We ran r2SCAN ΔSCF on a Ga atom (neighbours O at 1.81, 1.83 and 1.91 Å; H at 1.64 Å; nearest metal In at 3.14 Å; 1.64 Å from the defect) at an O vacancy holding two H (charge +2; as one H on metal and a hydroxyl; the missing O was bonded to 2 In and 1 Ga; nearest metals Ga at 1.7 Å, In at 2.0 Å, In at 2.4 Å, Ga at 3.3 Å and Zn at 3.8 Å) in amorphous InGaZnO4 of low density (4.75 g/cm³) (remark: not checked against measurements; a learned potential made the glass; without the cell's charged background, about 0.2 eV higher per unit of positive charge) and found that its gallium 2p core-level binding energy minus its mean value in the film without defects is 0.46 eV. We ran HSE06 ΔSCF on r2SCAN geometries on F on N's site in wurtzite GaN in P63mc (charge 0, atom: Ga with 3 N at 1.99 to 2.06 Å, 2.8 Å from the defect) (remark: such values missed their lab check, which had only other elements) and found that its Ga 2p XPS chemical shift relative to the defect-free host is -0.61 eV. When a Ga atom (neighbours O at 1.80, 1.85, 1.85 and 1.85 Å; nearest metal Zn at 2.90 Å) in non-crystalline In–Ga–Zn oxide with [In]:[Ga]:[Zn] = 1:1:4 (pristine structure from quench run 1) is calculated with HSE06 ΔSCF on r2SCAN geometries (remark: not checked against measurements; a learned potential made the glass), the gallium 2p core-level binding energy minus its mean value in the film without defects is -0.11 eV. When a Ga atom (neighbours O at 1.81, 1.84, 1.86 and 1.86 Å; nearest metal Zn at 2.89 Å) in non-crystalline In–Ga–Zn oxide with [In]:[Ga]:[Zn] = 1:3:6 (pristine structure from quench run 1) is calculated with LAK ΔSCF on r2SCAN geometries (remark: not checked against measurements; a learned potential made the glass), the gallium 2p core-level binding energy minus its mean value in the film without defects is -0.36 eV. When a Ga atom (neighbours O at 1.82, 1.84, 1.89 and 1.91 Å; nearest metal Ga at 3.24 Å; 2.31 Å from the defect) at interstitial H (charge +1; as a hydroxyl; nearest metals Ga at 2.2 Å, Ga at 2.3 Å, Ga at 2.6 Å, Ga at 2.8 Å and Ga at 3.4 Å) in amorphous Ga-Zn-O with Ga:Zn = 2:1 is calculated with r2SCAN ΔSCF (remark: not checked against measurements; a learned potential made the glass; without the cell's charged background, about 0.2 eV higher per unit of positive charge), the gallium 2p core-level binding energy minus its mean value in the film without defects is 0.06 eV. We ran PBEsol ΔSCF on r2SCAN geometries on vanadium replacing gallium in β-gallium(III) oxide (charge +2, on the Ga site with 4 O at 1.84 to 1.87 Å, atom: Ga with 4 O at 1.82 to 1.93 Å, 3.1 Å from the defect) (remark: such values missed their lab check, which had only other elements) and found that its Ga 2p core-level shift relative to the same site in the perfect crystal is 0.90 eV and its ΔE_B(Ga 2p) relative to the perfect-crystal Ga site average is 0.96 eV. When chlorine replacing arsenic (ClAs) in GaAs (gallium arsenide) (charge +2, atom: Ga with 3 As at 2.41 Å and 1 Cl at 2.77 Å, 2.8 Å from the defect) is calculated with PBEsol ΔSCF on r2SCAN geometries (remark: such values missed their lab check, which had only other elements; one k-point can split like atoms by about 0.3 eV), the Ga 2p XPS chemical shift relative to the defect-free host is 0.90 eV. When a Ga atom (with a share of the trapped electrons; neighbours O at 1.82, 1.85 and 1.89 Å; nearest metal In at 2.89 Å; 1.63 Å from the defect) at an O vacancy (charge 0; the missing O was bonded to 2 In and 1 Ga; nearest metals Ga at 1.6 Å, In at 1.7 Å, In at 2.2 Å, Zn at 3.8 Å and In at 3.9 Å) in non-crystalline In–Ga–Zn oxide with [In]:[Ga]:[Zn] = 2:1:1 is calculated with HSE06 ΔSCF on r2SCAN geometries (remark: not checked against measurements; a learned potential made the glass), the gallium 2p core-level binding energy minus its mean value in the film without defects is 0.00 eV. We ran r2SCAN ΔSCF on HSE06 geometries on a Ga atom (bonded to 4 O at 1.81 to 1.88 Å; 0.7 Å into the amorphous InGaZnO4 from the interface) in a stack of amorphous SiO2 on amorphous InGaZnO4 (remark: atoms' shifts narrowly missed their lab check; one small model of the interface) and found that its Ga 2p BE shift (reference: mean peak position inside the amorphous InGaZnO4 film) is 0.94 eV. When a Ga atom (bonded to 3 N at 1.97 to 2.12 Å and 1 Ga at 2.63 Å; 1.8 Å from the defect's centre; 6.2 Å into the GaN from the interface at the Ga face (0001) of GaN) at an N vacancy (charge -1; 5.9 Å into the GaN from the interface at the N face (000-1) of GaN) in a stack of SiO2/GaN (polar faces) is calculated with PBEsol ΔSCF on HSE06 geometries (remark: atoms' shifts narrowly missed their lab check; one small model of the interface), the change in the same atom's Ga 2p binding energy on introducing the defect is -0.71 eV, the initial-state part of the defect-induced Ga 2p BE shift (same atom, with vs. without the defect) is -0.23 eV and the final-state relaxation contribution to the Ga 2p BE shift vs. the same atom with no defect is -0.48 eV. When a Ga atom (bonded to 2 N at 2.00 to 2.01 Å and 1 Al at 2.77 Å; 2.3 Å from the defect's centre; 0.5 Å into the Al0.25Ga0.75N from the interface at the Ga face (0001) of Al0.25Ga0.75N) at an N vacancy (charge +1; 1.5 Å into the Al0.25Ga0.75N from the interface at the Ga face (0001) of Al0.25Ga0.75N) in a stack of Al2O3 on Al0.25Ga0.75N(0001) is calculated with HSE06 ΔSCF (remark: atoms' shifts narrowly missed their lab check; one small model of the interface; the glass has partly ordered; includes a wider rearrangement of the stack; atoms move off their sites), the change in the same atom's Ga 2p binding energy on introducing the defect is -0.26 eV. When a Ga atom (neighbours O at 1.83, 1.85 and 1.85 Å; H at 1.68 Å; nearest metal In at 3.04 Å; 1.68 Å from the defect) at an O vacancy holding one H (charge +1; as H on metal; the missing O was bonded to 1 In, 1 Ga and 2 Zn; nearest metals Ga at 1.8 Å, Zn at 2.0 Å, Zn at 2.4 Å, In at 2.6 Å and Zn at 3.5 Å) in non-crystalline In–Ga–Zn oxide with [In]:[Ga]:[Zn] = 2:1:3 is calculated with LAK ΔSCF on r2SCAN geometries (remark: not checked against measurements; a learned potential made the glass; without the cell's charged background, about 0.2 eV higher per unit of positive charge), the gallium 2p core-level binding energy minus its mean value in the film without defects is 0.34 eV. We ran r2SCAN ΔSCF on a Ga atom (neighbours O at 1.83, 1.88 and 1.90 Å; H at 1.56 Å; nearest metal Zn at 2.95 Å; 1.56 Å from the defect) at an O vacancy holding two H (charge +2; as one H on metal and a hydroxyl; the missing O was bonded to 2 Ga and 2 Zn; nearest metals Ga at 1.8 Å, Zn at 2.6 Å, Zn at 2.9 Å, Ga at 3.0 Å and Zn at 3.1 Å) in amorphous Ga-Zn-O with Ga:Zn = 1:1 (remark: not checked against measurements; a learned potential made the glass; without the cell's charged background, about 0.2 eV higher per unit of positive charge) and found that its gallium 2p core-level binding energy minus its mean value in the film without defects is 0.07 eV. When a Ga atom (bonded to 3 As at 2.37 to 2.42 Å; 3.3 Å from the defect's centre; 3.9 Å into the In0.5Ga0.5As from the interface) at an As vacancy (charge +3; 1.9 Å into the In0.5Ga0.5As from the interface) in a stack of Al2O3/cation-terminated In0.5Ga0.5As(001) is calculated with r2SCAN ΔSCF on HSE06 geometries (remark: atoms' shifts narrowly missed their lab check; one small model of the interface; the alloy is an ordered stand-in; includes a wider rearrangement of the stack; a bond of the stack has broken), the change in the same atom's Ga 2p binding energy on introducing the defect is 0.88 eV. We ran r2SCAN ΔSCF on a Ga atom (neighbours O at 1.87, 1.89, 1.95 and 1.98 Å; H at 1.93 Å; nearest metal In at 3.03 Å; 1.93 Å from the defect) at an O vacancy holding one H (charge -1; as H on metal; the missing O was bonded to 3 In and 1 Ga; nearest metals In at 1.7 Å, Ga at 2.2 Å, In at 2.2 Å, Ga at 2.5 Å and Ga at 3.5 Å) in amorphous In-Ga oxide (In:Ga = 2:1) (remark: not checked against measurements; a learned potential made the glass; metals trap two of the electrons, and in HSE06 such forms are almost never as stable as charge +1; without the cell's charged background, about 0.2 eV higher per unit of positive charge) and found that its gallium 2p core-level binding energy minus its mean value in the film without defects is 0.17 eV. When a Ga atom (bonded to 1 H at 1.53 Å and 3 N at 1.97 to 1.99 Å; 0.7 Å into the Al0.25Ga0.75N from the interface at the metal face (0001) of Al0.25Ga0.75N) in a stack of SiO2/Al0.25Ga0.75N (polar faces) is calculated with PBEsol ΔSCF on HSE06 geometries (remark: atoms' shifts narrowly missed their lab check; one small model of the interface), the core-level shift (CLS) of Ga 2p from its mean binding energy at interior sites of the Al0.25Ga0.75N is -0.39 eV, the Ga 2p core-level shift in the initial-state approximation, referenced to the mean line inside the Al0.25Ga0.75N is -0.46 eV and the screening contribution to the Ga 2p binding energy shift relative to the average in the Al0.25Ga0.75N interior is 0.07 eV. We ran r2SCAN ΔSCF on a metal with a share of the trapped electrons at interstitial H (charge -1; with two electrons trapped on metals) in amorphous In-Ga-O with In:Ga = 1:5 (remark: not checked against measurements; a learned potential made the glass; without the cell's charged background, about 0.2 eV higher per unit of positive charge; some sites include a lasting rearrangement of the glass; most sites are probably less stable than at charge +1) and found that its average Ga 2p chemical shift at 5 gallium sites from the mean gallium binding energy in the defect-free film is -0.54 eV, its lowest shift in Ga 2p core-electron binding energy (ΔCEBE) among 5 gallium sites, measured from the gallium mean in the defect-free film is -0.67 eV, its Ga 2p core-level shift (CLS) from the mean Ga 2p BE of the defect-free film, maximum across the 5 sites that are Ga is -0.30 eV, its average In 3d chemical shift at 8 indium sites from the mean indium binding energy in the defect-free film is -0.41 eV, its lowest shift in In 3d core-electron binding energy (ΔCEBE) among 8 indium sites, measured from the indium mean in the defect-free film is -0.63 eV and its In 3d core-level shift (CLS) from the mean In 3d BE of the defect-free film, maximum across the 8 sites that are In is -0.20 eV. When a Ga atom (neighbours O at 1.81, 1.84 and 1.85 Å; H at 1.66 Å; nearest metal Zn at 2.98 Å; 1.66 Å from the defect) at an O vacancy holding one H (charge +1; as H on metal; the missing O was bonded to 1 Ga and 2 Zn; nearest metals Ga at 1.8 Å, Zn at 2.0 Å, Zn at 2.5 Å, Zn at 3.5 Å and Zn at 3.7 Å) in non-crystalline In–Ga–Zn oxide with [In]:[Ga]:[Zn] = 1:1:2 is calculated with r2SCAN ΔSCF (remark: not checked against measurements; a learned potential made the glass; without the cell's charged background, about 0.2 eV higher per unit of positive charge), the gallium 2p core-level binding energy minus its mean value in the film without defects is 0.43 eV. We ran PBEsol ΔSCF on HSE06 geometries on a Ga atom (bonded to 4 N at 1.94 to 1.95 Å; 5.9 Å into the GaN from the interface at the Ga face (0001) of GaN) in a stack of Si3N4 on the polar faces of GaN (remark: atoms' shifts narrowly missed their lab check; one small model of the interface) and found that its core-level shift (CLS) of Ga 2p from its mean binding energy at interior sites of the GaN is -0.01 eV, its Ga 2p core-level shift in the initial-state approximation, referenced to the mean line inside the GaN is -0.01 eV and its screening contribution to the Ga 2p binding energy shift relative to the average in the GaN interior is 0.00 eV. When a Ga atom (neighbours O at 1.82, 1.87 and 1.89 Å; H at 1.58 Å; nearest metal Zn at 3.20 Å; 1.58 Å from the defect) at an O vacancy holding one H (charge -1; as H on metal; the missing O was bonded to 1 In, 1 Ga and 2 Zn; nearest metals In at 1.4 Å, In at 2.1 Å, In at 2.1 Å, Zn at 3.0 Å and Ga at 3.4 Å) in non-crystalline In–Ga–Zn oxide with [In]:[Ga]:[Zn] = 4:2:3 is calculated with r2SCAN ΔSCF (remark: not checked against measurements; a learned potential made the glass; metals trap two of the electrons, and in HSE06 such forms are almost never as stable as charge +1; without the cell's charged background, about 0.2 eV higher per unit of positive charge), the gallium 2p core-level binding energy minus its mean value in the film without defects is 0.21 eV. When a Ga atom (neighbours O at 1.79, 1.84, 1.86 and 1.87 Å; nearest metal Ga at 2.90 Å) in non-crystalline In–Ga–Zn oxide with [In]:[Ga]:[Zn] = 1:3:2 (pristine structure from quench run 2) is calculated with r2SCAN ΔSCF (remark: not checked against measurements; a learned potential made the glass), the gallium 2p core-level binding energy minus its mean value in the film without defects is 0.33 eV. We ran r2SCAN ΔSCF on a Ga atom (neighbours O at 1.82, 1.83 and 1.88 Å; H at 1.54 Å; nearest metal Ga at 2.95 Å; 1.54 Å from the defect) at an O vacancy holding one H (charge -1; as H on metal; the missing O was bonded to 1 In and 2 Ga; nearest metals Ga at 1.8 Å, Ga at 1.8 Å, In at 2.1 Å, Ga at 3.6 Å and Ga at 3.6 Å) in non-crystalline In–Ga–Zn oxide with [In]:[Ga]:[Zn] = 2:3:1 (remark: not checked against measurements; a learned potential made the glass; it may ionize in a larger cell; metals trap two of the electrons, and in HSE06 such forms are almost never as stable as charge +1; without the cell's charged background, about 0.2 eV higher per unit of positive charge) and found that its gallium 2p core-level binding energy minus its mean value in the film without defects is -0.37 eV. We ran HSE06 ΔSCF on r2SCAN geometries on a Ga atom (neighbours O at 1.82, 1.83 and 1.89 Å; H at 1.72 Å; nearest metal Ga at 3.03 Å; 1.72 Å from the defect) at an O vacancy holding one H (charge +1; as H on metal; the missing O was bonded to 1 Ga and 2 Zn; nearest metals Ga at 1.9 Å, Zn at 2.0 Å, Zn at 2.3 Å, In at 3.0 Å and Ga at 3.4 Å) in amorphous In-Ga-Zn oxide (In:Ga:Zn = 5:1:3) (remark: not checked against measurements; a learned potential made the glass; without the cell's charged background, about 0.2 eV higher per unit of positive charge) and found that its gallium 2p core-level binding energy minus its mean value in the film without defects is 0.76 eV. We ran HSE06 ΔSCF on r2SCAN geometries on a Ga atom (neighbours O at 1.83, 1.87, 1.88, 1.98 and 2.22 Å; nearest metal Ga at 3.09 Å) in amorphous In-Ga oxide (In:Ga = 1:1) (defect-free, quenched sample 2) (remark: not checked against measurements; a learned potential made the glass) and found that its gallium 2p core-level binding energy minus its mean value in the film without defects is -0.14 eV. We ran LAK ΔSCF on r2SCAN geometries on the metal atom (of those within 4 Å) whose 1s level changes most at interstitial H (charge +1) in amorphous In-Ga-Zn oxide (In:Ga:Zn = 1:4:1) (remark: not checked against measurements; a learned potential made the glass; without the cell's charged background, about 0.2 eV higher per unit of positive charge; some sites include a lasting rearrangement of the glass) and found that its average Ga 2p chemical shift at 7 gallium sites from the mean gallium binding energy in the defect-free film is 0.22 eV, its lowest shift in Ga 2p core-electron binding energy (ΔCEBE) among 7 gallium sites, measured from the gallium mean in the defect-free film is -0.11 eV and its Ga 2p core-level shift (CLS) from the mean Ga 2p BE of the defect-free film, maximum across the 7 sites that are Ga is 0.44 eV. When a Ga atom (neighbours O at 1.81, 1.88, 1.88 and 1.88 Å; nearest metal Ga at 2.92 Å) in non-crystalline In–Ga–Zn oxide with [In]:[Ga]:[Zn] = 3:2:1 (pristine structure from quench run 2) is calculated with r2SCAN ΔSCF (remark: not checked against measurements; a learned potential made the glass), the gallium 2p core-level binding energy minus its mean value in the film without defects is -0.03 eV. We ran r2SCAN ΔSCF on a Ga atom (neighbours O at 1.83, 1.86, 1.86 and 1.89 Å; nearest metal Zn at 2.83 Å) in amorphous Ga-Zn-O with Ga:Zn = 1:5 (pristine structure from quench run 2) (remark: not checked against measurements; a learned potential made the glass) and found that its gallium 2p core-level binding energy minus its mean value in the film without defects is 0.08 eV. We ran HSE06 ΔSCF on a Ga atom (bonded to 5 O at 1.87 to 2.04 Å; 1.2 Å into the β-Ga2O3 from the interface) in a stack of non-crystalline SiO2 on the (001) plane of beta-phase Ga2O3 (remark: atoms' shifts narrowly missed their lab check; one small model of the interface) and found that its Ga 2p core-electron binding energy (CEBE) minus its mean inside the β-Ga2O3 is 0.51 eV. We ran LAK ΔSCF on r2SCAN geometries on a Ga atom (neighbours O at 1.87, 1.92, 1.93, 1.95 and 2.00 Å; nearest metal In at 2.97 Å) in non-crystalline In–Ga–Zn oxide with [In]:[Ga]:[Zn] = 3:1:2 (pristine structure from quench run 6) (remark: not checked against measurements; a learned potential made the glass) and found that its gallium 2p core-level binding energy minus its mean value in the film without defects is -0.08 eV. When a Ga atom (neighbours O at 1.82, 1.83, 1.87 and 1.89 Å; nearest metal Zn at 2.93 Å) in non-crystalline In–Ga–Zn oxide with [In]:[Ga]:[Zn] = 5:1:6 (pristine structure from quench run 1) is calculated with r2SCAN ΔSCF (remark: not checked against measurements; a learned potential made the glass), the gallium 2p core-level binding energy minus its mean value in the film without defects is 0.16 eV. We ran HSE06 ΔSCF on r2SCAN geometries on a Ga atom (neighbours O at 1.79, 1.82, 1.83 and 1.90 Å; nearest metal Zn at 3.16 Å) in non-crystalline In–Ga–Zn oxide with [In]:[Ga]:[Zn] = 3:1:1 (pristine structure from quench run 4) (remark: not checked against measurements; a learned potential made the glass) and found that its gallium 2p core-level binding energy minus its mean value in the film without defects is -0.18 eV.